DFT results

MACE-MPA-0 (machine-learned potential) gives a P_Si center (site 1 of 5) in SnSi₅C₆ [P3m1] (on 1 of 15 sublattice sites) a substitution energy E_sub of 1.26 eV.